At the r²SCAN level, a neutral Hf-on-Al antisite (site 2 of 2) in Sr3Al2Hf3O12 (R3) (40-atom cell) shows a theoretical largest E_g near the Fermi energy of 4.740 eV and a theoretical energy separation between the highest filled and lowest empty states of 0.000 eV.
According to LDA, a neutral vacancy on the tellurium sublattice (next to 1 Cd, 2 Mg and 1 Zn) in Mg₂CdZnTe₄ (Amm2) (48-atom supercell) has a theoretical largest E_g near the Fermi energy of 1.410 eV and a theoretical energy separation between the highest filled and lowest empty states of 1.410 eV.
According to B1WC, oxygen on the fluorine site (site 3 of 4) in chromium pentafluoride (Pbcm) (1 of 20 replaced) (remark: doubtful) has a theoretical largest E_g near the Fermi energy of 2.337 eV.
At the BLYP level, Sn substituting for Al (site 1 of 4) in Al7P6As (Imm2) (1 in 14) shows a theoretical largest E_g near the Fermi energy of 1.605 eV and a theoretical energy separation between the highest filled and lowest empty states of 0.000 eV.